Computed values

With r²SCAN+rVV10, we obtain for a gain peak (mostly the symmetric Si-H stretch of SiH2 bonded to Cl and O) in the infrared difference spectrum (after less before, reacting groups only, field normal to the surface, 20 cm-1 line width) of the step O-SiMe3* + SiH2Cl2 → O-SiH2Cl* + SiMe3Cl (earlier: SiMe3(NMe2) binds at O-H and loses NMe2 as HNMe2) on hydroxylated α-cristobalite SiO<sub>2</sub>(101) (single silanols, 4.9 OH/nm²) (cell area 1.6 nm²) (remark: not checked against measurements; the product may have lower forms) an IR intensity gain per cell, expressed as a single line of equal peak height of 21 km/mol.
Calculations on a gain peak (mostly the Ge-H stretch of GeH bonded to Ge and two Si) in the infrared difference spectrum (after less before, reacting groups only, field normal to the surface, 20 cm-1 line width) of the step GeH4(g) → GeH3* + H* (at two bonded surface atoms (bare Ge and bare Ge)) on otherwise H-passivated (110) surface of Si (cell area 1.3 nm²) with r²SCAN+rVV10 (remark: not checked against measurements; the product may have lower forms) yield an IR intensity gain per cell, expressed as a single line of equal peak height of 11 km/mol.